First-principles data

crystal	space group	theory	result
Ni8PtAs2	Cm	r2SCAN	electric field gradient V_zz at As 6.37 ×10²¹ V/m²; asymmetry parameter of the electric field gradient at As 0.37; modulus of the arsenic nuclear quadrupole coupling e²Qq/h 47.9 MHz; highest zero-field quadrupole resonance frequency of the As nuclei 24.5 MHz
Ba5Cr3O12F	P63	r2SCAN+U shifted to the HSE06 gap	refractive index in the long-wavelength limit 1.88; electronic dielectric constant 3.52; RI at 589 nm 1.97; Δn(λ → ∞) 0.004; Δn at 589 nm 0.005; direct absorption onset at α = 1 μm⁻¹ 2.41 eV